| formula | system | method | remark | Fermi contact term for ⁶⁹Ga [MHz] | anisotropic part (A∥ − a_iso)/2 of the ⁶⁹Ga hyperfine interaction [MHz] |
|---|---|---|---|---|---|
| GaN | P_N-Li_Ga, charge -1, spin 1/2, about C3v symmetry, nucleus: Ga with 4 N at 1.94 to 1.95 Å, 4.72 Å from the atom with the most spin, mean of 6 alike | r2SCAN on HSE06 geometries | the isotropic part lacks core polarization; in a test radical the isotropic part was over 25% off the all-electron value | -5.21 | 0.68 |